When the reaction O2* → 2 O* on Al-terminated D023-ZrAl3(110) is calculated with harmonic transition-state theory on r2SCAN+rVV10//rev-vdW-DF2 (remark: the same calculation in rev-vdW-DF2 missed its lab check on barriers; it probably has a faster way to split; no saddle, as the path falls straight to the products; a reactant or product has no intact minimum), the common logarithm of the rate constant of the back reaction in s⁻¹ per site, at 300 °C and unit coverages is -35.6.
When the band of the O-H stretch of hydrogen-bonded OH bonded to Al and Si (one mode per cell) at the reacting site after the step O-SiMe3* + AlMe3 → O-AlMe2* + SiMe4 (earlier: SiMe3(NMe2) binds at O-H and loses NMe2 as HNMe2) on α-cristobalite SiO2(101) with 4.9 single silanols per nm² (1.6 nm² cell) is calculated with r2SCAN+rVV10 (remark: not checked against measurements; the product may have lower forms), the integrated IR absorption intensity per cell, polarised along the surface normal is 0.0 km/mol.
We ran r2SCAN meta-GGA on BeTe (F-43m) (in tension along [111], other stresses relaxed) and found that its transverse strain perpendicular to the loading direction and to [11̄0] at 1% tensile strain is -0.2 %, its transverse strain perpendicular to the loading direction and to [11̄0] at 2.5% tensile strain is -0.4 %, its transverse strain perpendicular to the loading direction and to [11̄0] at 5% tensile strain is -0.7 %, its transverse strain perpendicular to the loading direction and to [11̄0] at 7.5% tensile strain is -1.0 %, its transverse strain perpendicular to the loading direction and to [11̄0] at 10% tensile strain is -1.2 % and its transverse strain perpendicular to the loading direction and to [11̄0] at 12.5% tensile strain is -1.3 %.
When In on Si's site next to Se on Si's site in diamond cubic Si (Fd-3m) (charge 0, spin 1/2, about C3v symmetry, nucleus: Si with 4 Si at 2.35 to 2.36 Å, 3.86 Å from the atom with the most spin, mean of 3 alike) is calculated with HSE06 hybrid DFT (remark: probably depends on the cell's size; the isotropic part lacks core polarization), the Si-29 contact hyperfine constant is -13.5 MHz and the anisotropic ²⁹Si hyperfine constant b (A∥ = a + 2b) is -0.69 MHz.
When a Ga atom (bonded to 4 O; 3.25 Å from the defect) at an O vacancy (charge +2; the missing O was bonded to 2 In and 2 Ga; nearest metals Ga at 2.3 Å, In at 2.4 Å, Ga at 2.4 Å, In at 2.4 Å and Ga at 3.3 Å) in a-In-Ga-O (cation ratio In:Ga = 1:2) is calculated with r2SCAN meta-GGA (remark: such values missed their lab check; a learned potential made the glass; the sign means little, as η is near 1), the ⁷¹Ga QCC (C_Q) is 23.9 MHz and the electric field gradient asymmetry parameter is 0.92.
We ran r2SCAN+rVV10 with HSE06 band edges on Nb on Mg's site in MgZnSe2 (P-4m2) (an ordered alloy) (remark: less sure for a partly filled d or f shell; the host's gap may be too narrow) and found that its (2+/1+) CTL above the VBM is 0.90 eV, its (2+/1+) CTL below the CBM is 2.04 eV, its (1+/0) CTL above the VBM is 2.54 eV and its (1+/0) CTL below the CBM is 0.40 eV.
When the layered Ruddlesden-Popper perovskite Ba₃Zr₂O₇ ((001) film at 0% biaxial strain, space group I4/mmm, the ideal Ruddlesden-Popper cell's axes a ≤ b) is calculated with r2SCAN+rVV10 (remark: this method missed its lab check; functionals give different space groups; r2SCAN+rVV10 missed a lab check of how strain shifts anatase's soft mode), the fraction of the a-axis ionic permittivity due to the soft mode is 0.60 and the fraction of the b-axis ionic permittivity due to the soft mode is 0.60.
We ran HSE06 + one-dimensional multiphonon theory on the Zn_Si defect in zinc-blende carborundum (net spin 1 μB at charge -1 and 0 μB at charge -2) (remark: from an extrapolated curve; other routes probably dominate; such values missed their lab check badly, and real capture can be far faster) and found that its direct non-radiative multiphonon capture cross-section for holes at 300 K, defect initially in charge state -2 is 9.4e-18 cm², its direct non-radiative multiphonon capture cross-section for holes at 150 K, defect initially in charge state -2 is 1e-17 cm², its direct non-radiative multiphonon capture cross-section for holes at 450 K, defect initially in charge state -2 is 1.5e-17 cm², its nonradiative hole capture coefficient at 300 K, direct multiphonon emission, for a centre initially in charge state -2 is 8.3e-11 cm³/s and its activation energy of the hole capture cross section near 300 K for charge state -2 is 0.01 eV.
When a Ge vacancy near the Si(001)/pseudomorphic Ge interface (0.7 Å into the Ge from interface 1, at a site bonded to 2 Ge + 2 Si) is calculated with HSE06 hybrid DFT (remark: one site in one model; this method missed its lab check), the optical (vertical) transition level ε_opt(0→-1) above the valence band edge of Ge is 0.13 eV, the E(q = -1, geometry of q = 0) − E(q = -1, relaxed geometry) is 0.12 eV, the optical (vertical) transition level ε_opt(-1→0) above the valence band edge of Ge is -0.11 eV, the E(q = 0, geometry of q = -1) − E(q = 0, relaxed geometry) is 0.12 eV and the ΔQ between the relaxed geometries of charge states 0 and -1 is 3.1 amu^½ Å.
When an O atom (bonded to O and 2 Zr of the surface) of adsorbed atomic O on bare monoclinic ZrO2(-111) (coverage 0.75 per nm²) is calculated with r2SCAN ΔSCF on r2SCAN+rVV10 geometries (remark: its lab check passed, but had no case like this), the initial-state term of ΔEB(O 1s) relative to the substrate line is 1.99 eV.
We ran r2SCAN meta-GGA on the Fe_Ga-Nᵢ associate in GaN (gallium mononitride) (net spin 4 μB at charge 0 and 3 μB at charge -1) (remark: such values missed their lab check) and found that its PL FWHM (0 K, hole capture, initial charge -1) is 0.29 eV.
We ran r2SCAN ΔSCF on r2SCAN+rVV10 geometries on a C atom (bonded to 3 H and C; one of 3 alike) of intact adsorbed GaEt3 on clean (101)-oriented anatase-type TiO₂ surface (coverage 0.86 per nm²) (remark: not checked against measurements) and found that its ΔEB(C 1s) relative to C bound to 3 H and C in the free Ga(C2H5)3 molecule is -0.80 eV, its initial-state part of the C 1s shift (relative to C bonded to 3 H and C in gaseous GaEt3) is 0.58 eV and its final-state contribution to the C 1s core-level binding-energy shift relative to C bonded to 3 H and C in gas-phase GaEt3 is -1.38 eV.
When InAlP2 (P-4m2) with Zn on 12.5% of the In sites (1.4×10²¹ cm⁻³) (ordered alloy, periodic array of neutral dopants, at the undoped r2SCAN lattice, no spin-orbit coupling) is calculated with HSE06 on r2SCAN geometries (remark: not checked against measurements), the doped-to-undoped band velocity ratio at the Fermi surface, corrected for supercell band folding is 1.02, the band-unfolding weight on the Fermi surface is 91 %, the zinc admixture in the band at the Fermi energy is 4.1 % and the contribution of the replaced host atom to the band at the Fermi surface before doping is 2.2 %.
When the band of the bend of OH bonded to Al (mixed with the Al-O stretch of O bonded to two Al and Hf; one mode per cell) at the reacting site after the step O-H* + HfCl4 → O-HfCl3* + HCl on a-Al₂O₃ terminated by OH at an areal density of 7.2 nm⁻² (1.1 nm² cell) is calculated with r2SCAN+rVV10 (remark: such values missed their lab check in r2SCAN+rVV10; one small patch, and a learned potential made the glass; other bonds also changed, which the equation doesn't show; the product may have lower forms), the harmonic frequency ω is 721 cm⁻¹.
We ran detailed balance with unit sticking on rev-vdW-DF2 on CH₃C(CH₃)NH* on Hf/N-terminated HfN(100) (remark: this method missed its lab check on binding energies) and found that its log10 of the desorption rate constant in s⁻¹ at 200 °C is -0.9, its log10 of the desorption rate constant in s⁻¹ at 300 °C is 2.4 and its log10 of the desorption rate constant in s⁻¹ at 400 °C is 4.7.
We ran HSE06 hybrid DFT on P on Si's site near the interface of SiO2 on Si(001) (model 3) (1.5 Å into the amorphous SiO2 from interface 2, at a site bonded to 4 O) (remark: one site in one model) and found that its integrated spin density in charge state -1 is 0.00 μ_B, its closest-neighbor bond length of the P atom, to O, charge state -1 is 1.625 Å and its net atomic charge on the P atom from IAO population analysis, charge state -1 is 1.31 e.
When a shorted thin-film capacitor of wurtzite-structured Al₀.₈₆B₀.₁₄N(0001) with Si-terminated CoSi₂(111) as top and bottom electrodes (8 cation planes thick, ordered alloy with zigzag chains of the rarer cation, fluorite-type CoSi2 strained to fit the film, abrupt single-domain model) is calculated with r2SCAN+rVV10 (remark: not checked against measurements; the electrode is strained by up to 7.1%; an electrode reconstructed), the P⊥(mid-film)/P⊥(bulk) is 101 %.
We ran r2SCAN meta-GGA on an N vacancy with added Cl near the interface of SiO2 on GaN(1-100) (0.5 Å into the GaN from interface 1) (remark: one site in one model; includes a wider rearrangement of the stack; the carrier is trapped on other atoms nearby; its depth differs with its charge; not checked against measurements) and found that its binding energy of Cl relative to a free Cl atom (positive if bound), charge state 0 before and after binding is 3.05 eV and its chlorine binding energy referenced to the isolated atom in the n-type limit (Fermi energy at the CBM of GaN, positive if favorable) is 3.05 eV.
When the Al_Si-P_Si associate in zircon-type ZrSiO₄ (charge +1, spin 1/2, about Cs symmetry, nucleus: Zr with 8 O at 2.07 to 2.30 Å, 2.23 Å from the atom with the most spin) is calculated with PBEsol on HSE06 geometries (remark: the isotropic part is numerically unsure by about 3 MHz; the isotropic part lacks core polarization), the isotropic ⁹¹Zr HFCC is 5.85 MHz.
We ran harmonic transition-state theory on rev-vdW-DF2 on the surface reaction RhCl(CO)₂(ads) + AlH₂(ads) → Rh(CO)₂(ads) + AlH₂Cl(ads) on Rh(111) (remark: this method missed its lab check on barriers; a bond is so stretched that an adsorbate may be little more than its pieces; a ligand is bound by another atom than usual; the barrier may be far too high, as the path may not begin at the reactant's lowest pose; only an estimate, as no saddle converged; further bonds break past the saddle) and found that its common logarithm of the rate constant of the back reaction in s⁻¹ per site, at 300 °C and unit coverages is 0.5.
We ran a mean-field microkinetic model on r2SCAN+rVV10//rev-vdW-DF2 (worse than guessing on published processes) on thermal ALD of CuAl2 on Al-terminated θ-CuAl2(001) from [CuCl]3, then Al(CH3)3, then H2 (doses: 10 Pa for 2 s then 100 Pa for 10 s then 100 Pa for 10 s, with 5 s purges) (remark: this model missed its lab check; growth may be false or begin too cold, as the functionals may put it too far downhill; growth from the precursor alone may be false; saturation is unsure, as dense layers rebuild the surface; self-limited growth, off the film's composition, with solid C favoured; not yet steady) and found that its net growth per cycle of aluminum at a deposition temperature of 200 °C is 0.17 atoms/nm² and its net growth per cycle of copper at a deposition temperature of 200 °C is 0.40 atoms/nm².
We ran DFT (PBEsol) on Zn-doped monoclinic ZrO₂ (P21/c) with Zn on 3.12% of cation sites and charge-compensating vacancies on 1.56% of O sites (clamped to the polar phase's (001) plane at -2% biaxial strain, in its own lowest orientation, one quasi-random Zr31ZnO63 cell) (remark: not checked against measurements) and found that its ΔE vs. polar Pca21 film is -39.7 meV per formula unit.
We ran HSE06 + one-dimensional multiphonon theory on the Ta_Ga defect in monoclinic gallia (on the Ga site with 6 O neighbours at a mean 2.00 Å, net spin 0 μB at charge +2 and 1 μB at charge +1) (remark: from an extrapolated curve; other routes probably dominate; such values missed their lab check badly, and real capture can be far faster) and found that its direct multiphonon electron capture cross-section at 300 K, charge state +2 is 9.7e-15 cm², its direct multiphonon electron capture cross-section at 150 K, charge state +2 is 6.1e-15 cm², its direct multiphonon electron capture cross-section at 450 K, charge state +2 is 1.4e-14 cm², its direct multiphonon rate coefficient for electron capture at T = 300 K into the defect with initial charge q = +2 is 2.2e-07 cm³/s and its activation energy of the electron capture cross-section near 300 K, charge state +2 is 0.03 eV.
When an O atom (bonded to 1 H at 0.99 Å, 2 Zn at 2.00 to 2.09 Å and 1 In at 2.21 Å; bonded to the added H; 3.4 Å into the amorphous InGaZnO4 from the interface) at interstitial H (charge +1; 2.5 Å into the amorphous InGaZnO4 from the interface) in a stack of a-SiO₂ on a-InGaZnO₄ is calculated with r2SCAN ΔSCF on HSE06 geometries (remark: atoms' shifts narrowly missed their lab check; one small model of the interface), the O 1s core-level shift (CLS) referenced to the same atom in the defect-free cell is 1.60 eV.
When the Na_Sr-Na_Sr associate in antiferrodistortive strontium titanium oxide (charge -1, spin 1/2, about C1 symmetry, nucleus: Na with 11 O at 2.60 to 2.97 Å, part of the defect, 6.19 Å from the atom with the most spin) is calculated with DD-PBE0 on HSE06 geometries (remark: this charge is never the stable one; some of the distortion may be the host's own; the isotropic part lacks core polarization), the ²³Na isotropic hyperfine coupling constant is -0.01 MHz and the anisotropic HFCC b for Na-23 (A_parallel = a + 2b) is 0.08 MHz.
When an orthorhombic (Pca2_1) Hf₀.₅Zr₀.₅O₂(001) ferroelectric capacitor with W(110) electrodes at zero bias (8 cation planes thick, ordered alloy, bcc W strained to fit the film, abrupt single-domain model, polarization counted from cubic fluorite, polarized from bottom to top, with one added H atom in the top electrode, one per 79 Å², neutral cell, planes counted from the interface that the polarization points away from) is calculated with r2SCAN+rVV10 (remark: not checked against measurements), the N(EF) in cation plane 1 is 0.097 per eV per cation, the N(EF) in cation plane 2 is 0.0051 per eV per cation, the N(EF) in cation plane 3 is 0.00027 per eV per cation, the N(EF) in cation plane 4 is 2.1e-05 per eV per cation, the N(EF) in cation plane 5 is 4.7e-05 per eV per cation and the N(EF) in cation plane 6 is 0.00055 per eV per cation.
We ran HSE06 hybrid DFT on the Ir_Zn defect in ZnO (zinc monoxide) (charge +2, spin 1/2, about Cs symmetry, nucleus: O with 4 Zn at 1.94 to 1.98 Å, 3.93 Å from the atom with the most spin) (remark: sensitive to the k-mesh; rough, as it's sensitive to the k-mesh) and found that its isotropic hyperfine interaction with the oxygen-17 nucleus is -3.56 MHz and its electron–nuclear dipolar coupling constant T for ¹⁷O (A∥ = A_iso + 2T) is -1.12 MHz.
When an O atom (bonded to 2 In and 2 Zn; 3.54 Å from the defect) at an O vacancy with one H 2.5 Å away (charge -1; as H on metal; the missing O was bonded to 2 In, 1 Ga and 1 Zn; the metals nearest to the vacant site are In at 1.8 Å, In at 1.9 Å, In at 2.7 Å, In at 3.3 Å and Ga at 3.6 Å) in amorphous oxide with a metal composition of In:Ga:Zn = 5:1:3 is calculated with r2SCAN meta-GGA (remark: such values missed their lab check; a learned potential made the glass; it may ionize in a larger cell; metals trap two of the electrons, and in HSE06 such forms are almost never as stable as charge +1), the C_Q(¹⁷O) is -2.25 MHz and the electric field gradient asymmetry parameter is 0.80.
When Zn on S's site in free-standing monolayer 2H-WS2 is calculated with rev-vdW-DF2 (remark: such values missed their lab check), the (1+/0) CTL above the VBM is 0.28 eV, the (1+/0) CTL below the CBM is 1.59 eV, the Fermi-level position of the +1/0 charge-state transition, with the vacuum level as zero is -5.65 eV, the (0/1−) CTL above the VBM is 1.44 eV, the (0/1−) CTL below the CBM is 0.42 eV and the Fermi-level position of the 0/-1 charge-state transition, with the vacuum level as zero is -4.49 eV.
We ran PBEsol on HSE06 geometries on Sc on La's site in hexagonal La2O3 (P-3m1) (charge -1, spin 1/2, about Cs symmetry, nucleus: La with 7 O at 2.39 to 2.84 Å, 3.75 Å from the atom with the most spin, mean of 2 alike) (remark: hardly checked against measurements for such a metal; the cell is far too small for this state; the orbital term is left out, and may be large; the isotropic part lacks core polarization) and found that its isotropic HFCC for lanthanum-139 is 7.51 MHz and its b(¹³⁹La) (A∥ = a_iso + 2b) is 6.22 MHz.
We ran G0W0@ωB97X-D3(BJ)//ωB97X-D3(BJ) on gaseous RhS2 (name: rhodium disulfide) (remark: not checked against measurements; a ground state's spin is unsure; a species has a lower, rearranged form) and found that its binding energy of the occupied level numbered 19 from the HOMO, degenerate sets counted once is 21.8 eV.
We ran HSE06 on r2SCAN geometries on an O atom (bonded to 2 In and 2 Zn at 1.93 to 2.26 Å) in amorphous In-Zn oxide (In:Zn = 1:1) (defect-free, quenched sample 6) (remark: such values missed their lab check; a learned potential made the glass) and found that its C_Q(¹⁷O) is 2.68 MHz.